- Br₆HgSn, nanosheet: PBE mean NN distance 2.686 angstrom, vertical height h between the lowest and highest atoms 3.131 angstrom, length of lattice vector a 7.043 angstrom, avg. NN distance at the Hg site (6 neighbors) 2.862 angstrom